Calculations on silicon substituting for aluminum in Mo₃Al (Pm3̄n, #223) with RPBE on r²SCAN geometries (remark: not checked against measurements) yield a solution energy of Si relative to bulk Si and bulk Al of -0.30 eV. With HSE06, we obtain for nickel substituting for tin in rutile tin dioxide (P4₂/mnm, #136) (charge +1, spin 1/2, about C2v symmetry, nucleus: O with 1 Ni at 1.91 Å and 2 Sn at 2.09 to 2.11 Å, 2.66 Å from the atom with the most spin, mean of 4 alike) a p contribution to the site's PAW-sphere spin magnetisation of 0.021 electrons. Calculations on a substitutional vanadium dopant neighboring a single vacancy in alpha-cobalt (in the lowest-lying minimum on its diffusion path) with PBEsol (remark: a rival form or path lies close; the same calculation in RPBE missed its lab check) yield a V_rel of -2.9 Å³. Calculations on a free-standing (101) slab of tetragonal (P42/nmc) Hf₀.₅Zr₀.₅O₂ with 6 cation layers (hkl w.r.t. the 3.6 × 3.6 × 5.2 Å cell, planes alternately Hf and Zr, clean surfaces, 2 Ga_Hf and 1 V_O in a 45 Å² lateral cell, dopants at the film centre) with r²SCAN+rVV10 (remark: not checked against measurements; the doped film is only metastable; the k-mesh can miss a band edge) yield an ionisation energy on the higher-vacuum-level side of 7.12 eV, an IP (surface with the lower vacuum level) of 7.03 eV, an electron affinity (EA) at the higher-vacuum-level face of 3.32 eV, an electron affinity (EA) on the lower-vacuum-level side of 3.22 eV and a theoretical bandgap energy (counting any surface states) of 3.80 eV. Calculations on SiC (polytype 3C, space group F-43m, dopant Ti, Si-site dopant occupancy 6.25%, concentration 3.0×10²¹ cm⁻³) (neutral dopants in a periodic supercell, undoped r2SCAN lattice parameters, without SOC) with LAK on r²SCAN geometries (remark: the same calculation in HSE06 missed its lab check) yield a theoretical energy gap change due to doping, between the band edges of host character of 0.178 eV. With rev-vdW-DF2 on r²SCAN+rVV10 geometries, we obtain for one O atom on free-standing monolayer h-BN with a four-atom hole (one N and its three neighbours) whose 6 rim atoms are replaced by O (remark: r2SCAN+rVV10 missed the one such barrier measured; the top is that of leaving the landing site, not of the opening itself; assumes that the spin changes freely; changing places with one of the sheet's atoms may be far easier; partly strain, at r2SCAN+rVV10's lattice constant) an Ea for sheet penetration from the landing site of 2.19 eV. Calculations on near-interfacial V_O defect with one H atom added, a-ZrO₂ on a-Al₂O₃ (within non-crystalline Al₂O₃, 5.2 Å from interface no. 1) with HSE06 (remark: one site in one model; the passivant doesn't stay bonded at the defect; this method missed its lab check) yield an A_iso(27Al) of the atom with the highest spin population, q = +2 of 475.7 MHz. With r2SCAN, we obtain for S migration by the vacancy mechanism in rutile GeO2 (P42/mnm) (path: the lowest for long-range travel within one plane, on O's site, paired with a vacancy of O, charge +2) (remark: a rival form or path lies close; not checked against measurements) an activation energy for migration under hydrostatic strain, volume change -1.5% of 2.243 eV, an activation energy for migration under hydrostatic strain, volume change +1.5% of 2.117 eV, a migration energy at -2% biaxial strain in the (001) plane of 2.247 eV, a migration energy at +2% biaxial strain in the (001) plane of 2.075 eV, a lowest migration barrier over all orientations with uniaxial stress along [100] giving -1% strain of 2.191 eV and a lowest migration barrier over all orientations with uniaxial stress along [100] giving +1% strain of 2.168 eV. Calculations on a surface Pd atom (bonded to 9 Pd, and to 2 C of the adsorbate; 0.1 Å above the adsorbate-free surface's top heavy atom; one of 2 alike) beside intact adsorbed aniline on adsorbate-free Pd (111) facet (areal coverage of 0.95 per square nanometer) with r²SCAN on r²SCAN+rVV10 geometries yield a ground-state Bader charge of Pd of 0.07 e, a Bader charge on Pd in the core-hole state, including the charge of the hole of 0.24 e and a spread of initial-state Pd 3d5/2 binding-energy shifts over like sites (maximum minus minimum) of 0.08 eV. With rev-vdW-DF2//r²SCAN+rVV10, we obtain for the reaction F* + SiMe3* → SiMe3F (ligand's removal by a reducing agent's fragment; following SiMe3F → SiMe3* + F*; the grafted Si is bonded to one Pt of the surface) on Pt(111) surface, no adsorbates or surface termination groups (A = 1.07 nm² per surface cell) (remark: not checked against measurements; its electronic state is in doubt) a reaction energy ΔEr to the isolated products of -0.52 eV, an energy change of reaction up to the adsorbed products of -0.94 eV and a product desorption energy of 0.41 eV. Calculations on the zirconium-zirconium pair (Zr_Al–Zr_Al) in alpha-alumina (R3̄c, #167) (charge -1, spin 1/2, about Ci symmetry, nucleus: Al with 6 O at 1.85 to 2.00 Å, 3.55 Å from the atom with the most spin, mean of 2 alike) with DD-PBE0 on HSE06 geometries yield a ²⁷Al nuclear quadrupole coupling constant (NQCC) of -4.49 MHz and a Voronoi spin population of the atom of 0.001 electrons. With PBEsol ΔSCF on r²SCAN+rVV10 geometries, we obtain for an O atom (in a molecule with no bond to the surface; bonded to 2 H; accepting an H bond from O, donating 2 H bonds to O) of intact adsorbed H2O on α-cristobalite SiO₂(101) with OSiMe3 and OH coverages of 2.4 and 2.4 nm⁻² (areal coverage of 0.61 per square nanometer) (remark: not checked against measurements; one of several forms of this termination) a ΔBE(O 1s) vs. gas-phase H₂O (reference O bonded to 2 H) of -2.27 eV. With PBEsol ΔSCF on r²SCAN+rVV10 geometries, we obtain for a C atom (bonded to H and 2 C, and to Rh of the surface; one of 3 alike) of intact adsorbed pyridine on adsorbate-free Rh (111) facet (areal coverage of 1.01 per square nanometer) (remark: not checked against measurements) a core-level C 1s binding-energy shift (relative to C bonded to H and 2 C in gaseous pyridine, a mean over 3 such atoms, after adding the adsorbate-free surface's work function) of -1.35 eV. With ωB97M-V/SMD//B3LYP-D4, we obtain for the aqueous cleavage of the Si-Si bond of SiH(OH)-SiH2 in the ring SiH(OH)(SiH2)5 (a cluster model of amorphous silicon) by water (3 further explicit waters, in pure water, direct path with no adduct) (remark: this method missed its lab check) a largest free energy barrier at 25 °C measured from the reactants or any preceding minimum of 88.5 kJ/mol and a log10 of the Eyring rate constant per bond (s⁻¹) in pure water at 25 °C of -2.7. Calculations on Zn on La's site in hexagonal La2O3 (P-3m1) (charge +2, spin 3/2, about C3v symmetry, nucleus: La with 7 O at 2.30 to 2.70 Å, 2.7 Å from the atom with the most spin, mean of 3 alike) with DD-PBE0 on HSE06 geometries (remark: a lower, rearranged state exists; the ground state is unsure) yield a Voronoi spin population of the atom of 0.012 electrons. Calculations on anatase TiO2 (I41/amd) with F on 0.781% of the O sites (4.6×10²⁰ cm⁻³) (periodic array of neutral dopants, at the undoped r2SCAN lattice) with r2SCAN (remark: not checked against measurements) yield a mean stress-free linear lattice strain of 0.025 %, a relative c-axis expansion expected on cell optimization of -0.169 %, a lattice strain perpendicular to the c axis upon cell relaxation of 0.122 %, a doping-induced linear strain coefficient β (ε = βN) of 0.54 Å³ and a theoretical shift in band-gap energy when only the dopants' lattice strain is included of -0.013 eV. With r2SCAN, we obtain for a Ga atom (bonded to 5 O at 1.83 to 2.25 Å) in a-GaZnO (Ga:Zn = 5:1) (defect-free, melt-quenched sample 4) (remark: such values missed their lab check; a learned potential made the glass) a C_Q(⁷¹Ga) of 24.4 MHz and a quadrupolar asymmetry parameter ηQ of 0.79. With r²SCAN+rVV10, we obtain for the short-circuited VN(111)/wz-Ga₀.₆₇Sc₀.₃₃N(0001)/VN(111) heterostructure with each electrode terminated by its N plane (monodomain layer 8 cation planes thick, lower-fraction cation ordered into zigzag chains, abrupt junctions, B1-phase VN strained to be commensurate with the layer, plane index rising toward the interface P points to) (remark: not checked against measurements; an electrode reconstructed) a polar cation–anion off-centring along the film normal in cation layer 7 of 0.56 Å and a polar cation–anion off-centring along the film normal in cation layer 8 of 0.62 Å. With r²SCAN+rVV10, we obtain for a short-circuited Pt(111)/wurtzite Al₀.₆₇Sc₀.₃₃N(0001)/Pt(111) capacitor (8 cation planes thick, ordered alloy with zigzag chains of the rarer cation, fcc Pt strained to fit the film, abrupt single-domain model, polarized from bottom to top, with one added H atom in the layer of cation plane 7 from the bottom, one per 55 Å², neutral cell, planes counted from the interface that the polarization points away from) (remark: not checked against measurements) a polar cation–anion off-centring along the film normal in cation layer 1 of 0.42 Å, a polar cation–anion off-centring along the film normal in cation layer 2 of 0.49 Å, a polar cation–anion off-centring along the film normal in cation layer 3 of 0.49 Å, a polar cation–anion off-centring along the film normal in cation layer 4 of 0.49 Å, a polar cation–anion off-centring along the film normal in cation layer 5 of 0.49 Å and a polar cation–anion off-centring along the film normal in cation layer 6 of 0.48 Å. Calculations on the reaction MoO2(acac)2* → MoO2(CH3C(O)CC(CH3)O)(acac)* + H* on Mo(110) precovered with 1.1 acac per nm² (1.75 nm² cell, acac: acetylacetonate) with r²SCAN+rVV10//rev-vdW-DF2 (remark: the same calculation in rev-vdW-DF2 missed its lab check on clean surfaces' barriers; the program warned about an electronic state; the barrier may be far too high, as the path may not begin at the reactant's lowest pose; the search may have missed a lower arrangement of the layer) yield an activation energy (Ea) relative to the adsorbed reactant state of 0.98 eV. Calculations on Ta randomly substituted for Al in nickel monoaluminide (Pm3̄m, #221) (Mott two-current model, 2.8 in every 100 lattice sites, equivalent to 6% of Al sites, spins initialized ferromagnetically, lattice vibrations neglected, direction-averaged) with r²SCAN + Kubo-Greenwood on PBEsol geometries (remark: this functional tends to overestimate metals' moments) yield a residual resistivity ρ0 of 29.6 μΩ·cm and a specific residual resistivity of the defects ρ0/c of 10 μΩ cm per % of sites. Calculations on an O atom (bonded to 2 Ga and 1 Zn; 2.45 Å from the defect) at an O vacancy with one H 2.0 Å away (charge -1; as H on metal; the missing O was bonded to 2 Ga and 2 Zn; the metals nearest to the vacant site are Ga at 1.5 Å, Zn at 1.6 Å, Ga at 2.0 Å, Zn at 2.7 Å and Zn at 2.8 Å) in a-GaZnO (Ga:Zn = 2:1) with LAK on r²SCAN geometries (remark: such values missed their lab check; a learned potential made the glass; metals trap two of the electrons) yield a nuclear quadrupole coupling constant C_Q of ¹⁷O of 4.81 MHz. Calculations on lanthanum in place of an titanium atom in amorphous Ti₃₅Al₁₅N₅₀ (average over sites) with r2SCAN (remark: a learned potential made the glass) yield a QB(La) of 1.67 e, a Bader volume of La of 18.5 Å³, a m_La of 0 μB and a distance between La and the closest atom of 2.31 Å. Calculations on a Zn atom (bonded to 3 O at 1.81 to 1.94 Å; 2.4 Å from the defect's centre; 1.7 Å into the amorphous In3GaZn2O8 from the interface) at an O vacancy (charge +2; 0.1 Å into the amorphous HfO2 from the interface) in a stack of amorphous HfO2 on amorphous In3GaZn2O8 with HSE06 ΔSCF (remark: atoms' shifts narrowly missed their lab check; one small model of the interface; includes a wider rearrangement of the stack; atoms move off their sites) yield a ΔEB(Zn 2p) referenced to the average line position inside the a-In₃GaZn₂O₈ layer without the defect of 1.09 eV. Calculations on the reaction Rh(PF3)* → Rh* + PF3* on Al/Rh-terminated RhAl(110) precovered with 4.0 Al(CH3) per nm² (1.01 nm² cell) with r²SCAN+rVV10//rev-vdW-DF2 (remark: this method puts whole depositions too far uphill) yield a ΔE_rxn (species adsorbed separately) of -0.30 eV. With PBEsol on r²SCAN geometries, we obtain for zinc substituting for phosphorus in molybdenum phosphide (P6̄m2, #187) (chemical potentials bounded by the elemental phases or spontaneous vacancy formation, competing compounds not considered) (remark: not checked against measurements) a defect formation energy of dissolved Zn, Mo-rich chemical potentials, bulk Zn reference of 0.72 eV and a defect formation energy of dissolved Zn, P-rich chemical potentials, bulk Zn reference of 2.24 eV. Calculations on a C atom (in C6H16NSi; bonded to 3 H and C; one of 4 alike) of reacted SiH3(NiPr2) (split into C6H16NSi (on Cu) and H (on Cu)) on adsorbate-free Cu (100) facet (areal coverage of 0.99 per square nanometer) with r²SCAN ΔSCF on r²SCAN+rVV10 geometries (remark: not checked against measurements; other products may be lower) yield an initial-state contribution to the C 1s core-level shift relative to C bonded to 3 H and C in gas-phase SiH₃(NiPr₂) (work function of the adsorbate-free surface added) of 0.58 eV. Calculations on an O atom (bonded to 2 In and 2 Ga; 3.01 Å from the defect) at interstitial H (charge -1; as a hydroxyl; nearest metals Ga at 2.4 Å, Zn at 2.4 Å, In at 2.5 Å, In at 2.8 Å and Ga at 3.3 Å) in amorphous InGaZnO₄ generated with a cooling rate of 3 K/ps with LAK on r²SCAN geometries (remark: such values missed their lab check; a learned potential made the glass; it may ionize in a larger cell; metals trap two of the electrons, and in HSE06 such forms are almost never as stable as charge +1; includes a lasting rearrangement of the glass) yield a nuclear quadrupole coupling constant C_Q of ¹⁷O of 2.53 MHz. Calculations on B on C's site next to Mg on C's site in C (Fd-3m) (charge +1, spin 1, about C3v symmetry, nucleus: C with 4 C at 1.48 to 1.55 Å, 1.48 Å from the atom with the most spin, mean of 3 alike) with HSE06 yield a ¹³C Fermi contact term a of -7.79 MHz, a dipolar ¹³C hyperfine coupling constant T (A∥ = a_iso + 2T) of 0.92 MHz, a Voronoi spin population of the atom of 0.000 electrons, a s-projected spin magnetization within the atom's PAW sphere of -0.002 electrons and a p contribution to the site's PAW-sphere spin magnetisation of -0.005 electrons. With PBEsol on HSE06 geometries, we obtain for the boron-nickel pair (B_Si–Niᵢ) in silicon (charge 0, spin 1/2, about Cs symmetry, nucleus: Ni with 1 B at 2.10 Å and 7 Si at 2.44 to 2.77 Å, part of the defect and with the most spin) (remark: transition-metal guests' couplings missed their lab check; another electronic state than HSE06's; much of the isotropic part may be the PAW potential's error; the orbital term is left out, and may be large) an A_iso(⁶¹Ni) of 5.67 MHz. Calculations on an O atom (bonded to 1 In and 3 Zn at 2.02 to 2.17 Å) in a-InZnO (In:Zn = 1:3) (defect-free, melt-quenched sample 6) with HSE06 on r²SCAN geometries (remark: such values missed their lab check; a learned potential made the glass) yield a nuclear quadrupole coupling constant C_Q of ¹⁷O of 3.38 MHz. Calculations on the vacancy-vacancy pair (V_O–V_O) in zircon-type hafnium silicate (charge state +2) with r2SCAN (remark: such values missed their lab check, which had only other elements; the frozen core may make Hf's shifts 10 to 20% too large) yield an initial-state Hf 4f BE shift vs. pristine bulk (one atom, 2.1 Å from defect center) of 0.82 eV and an initial-state Hf 4f core-level binding-energy shift relative to the perfect crystal, averaged over 2 atoms 3.5 Å from the defect center of 0.83 eV.